Simulation summary

With PET-OMat-S (machine-learned potential), we obtain for GdHf2Ge2 (I4/mmm, No. 139) an elastic constant C44 of 49.81 GPa, a Poisson's ratio (Hill average) of 0.324, a longitudinal speed of sound in a polycrystal of 3.679 km/s, a transverse speed of sound in a polycrystal of 1.877 km/s and an elastic Debye temperature of 224.2 K.
Calculations on TaNbMo3Mn (R3m, No. 160) with MACE-MPA-0 (machine-learned potential) yield an elastic constant C44 of 52.34 GPa.